Compound, Space group, System, Method, Average nearest-neighbor outward relaxation at the defect site [Å], Maximum displacement of a host atom from its unrelaxed position [Å]
Ti₈Si₇Ge, "C2/m, monoclinic", "neutral vacancy on the Si sublattice (V_{Si}) (site 4 of 5), calculated in a cell of 32 atoms", GGA-PBEsol, -0.014, 0.063
Pb₅S₄Te, "C2/m, monoclinic", "neutral vacancy on the Pb sublattice (V_{Pb}) (site 2 of 3), calculated in a cell of 30 atoms", GGA-PBE, 0.160, 0.188